{"compound": "α-cristobalite SiO2(101) with 4.9 single silanols per nm²", "system": "band of the Hf-S stretch of SH bonded to Hf (mixed with the torsion of SH bonded to Hf; one mode per cell) at the reacting site after the step O-HfBr3* + H2S → O-HfBr2(SH)* + HBr (earlier: HfBr4 binds at O-H and loses Br as HBr), 1.6 nm² cell", "method": "DFT-PBEsol", "remark": "not checked against measurements; the product may have lower forms; less sure, as it couples to atoms that were held", "IR intensity per cell from the dynamic dipole normal to the surface [km/mol]": 0.1}